According to r²SCAN+rVV10, tetragonal SrZn$_{11}$ in No. 141 has a density of 7.13 g/cm³, a decomposition energy ΔE$_d$ (compound minus competing phases) of 14 meV per atom, a cohesive energy of the solid of 1.91 eV/atom and a DOS(E$_F$) of 0.16 per eV per atom. At the r²SCAN+U level, triclinic Ba$_2$Sr$_2$Ni$_8$V$_7$MoO$_{32}$ in No. 1 shows a density of 4.94 g/cm³ and a decomposition energy ΔE$_d$ (compound minus competing phases) of 72 meV per atom. At the r²SCAN+rVV10 level, Bi2HgO4 in P21/c shows a density of 9.20 g/cm³ and a cohesive energy of the solid of 3.50 eV/atom. According to r2SCAN, NiAs-type nickel bismuthide has a density of 11.56 g/cm³, a cohesive energy of the solid of 3.44 eV/atom and a DOS(E$_F$) of 0.63 per eV per atom. According to r²SCAN+rVV10, tetragonal Cd$_4$PoTe$_3$ in No. 121 has a density of 6.12 g/cm³, a decomposition energy ΔE$_d$ (compound minus competing phases) of 2 meV per atom and a cohesive energy of the solid of 2.37 eV/atom. According to r²SCAN+U, monoclinic PbV$_2$O$_7$ in No. 4 has a density of 4.09 g/cm³ and a decomposition energy ΔE$_d$ (compound minus competing phases) of 53 meV per atom. According to MS2, rhombohedral Ca$_4$TiSn$_3$O$_{12}$ in No. 148 has a density of 4.77 g/cm³. As measured, CaUO4 (R-3m) has a density of 7.45 g/cm³. At the r2SCAN level, CaUO4 in R-3m shows a density of 7.44 g/cm³, a decomposition energy ΔE$_d$ (compound minus competing phases) of -122 meV per atom and a cohesive energy of the solid of 6.63 eV/atom.